rev-vdW-DF2//r2SCAN+rVV10 predicts that the reaction [C7H5O2]* + HfCl4 → Cl* + [C7H5O2]HfCl3 at a full inhibitor layer of benzoic acid (bound by PhCOOH + OH* → C7H5O2* + H2O; 3.4 per nm²), less one molecule per cell, on amorphous SiO2 with 4.1 OH/nm² (in-plane cell area 1.45 nm²) (remark: not checked against measurements; one patch of a glass that a learned potential made; the slab has a lower form) has a reaction energy (from the separated reactants to the separated products) of 0.41 eV. r2SCAN+rVV10 gives the reaction HfCp(NMe2)3 → Hf(NMe2)3* + C5H5* (HfCp(NMe2)3 = (cyclopentadienyl)tris(dimethylamido)hafnium) on bare copper(100) (in-plane cell area 1.01 nm²) (remark: not checked against measurements) a reaction energy (from the separated reactants to the adsorbed products) of -2.37 eV. r2SCAN+rVV10 predicts that the reaction C4H9S* + H2 → BuSH + H* at a full inhibitor layer of butanethiol (bound by BuSH → C4H9S* + H*; 5.1 per nm²) on bare C54-TiSi2(001) (1.57 nm² cell) (remark: this method missed its lab check on layers' densities and losses; the slab has a lower form) has a reaction energy (from the separated reactants to the adsorbed products) of 0.39 eV, a reaction energy (from the separated reactants to the separated products) of 1.83 eV and a desorption energy of the gaseous product of 1.44 eV. ωB97M-V//r2SCAN+rVV10 predicts that the reaction Si-H* + Hf(MeCp)2Me(OMe) → Si-Me* + HfH(MeCp)2(OMe) (Hf(MeCp)2Me(OMe) = methoxo(methyl)bis(methylcyclopentadienyl)hafnium) on Si(110), with one H on each top Si atom (1.25 nm² cell) (remark: not checked against measurements) has a reaction energy (from the separated reactants to the adsorbed products) of -1.05 eV, a reaction energy (from the separated reactants to the separated products) of -0.22 eV and a desorption energy of the gaseous product of 0.83 eV.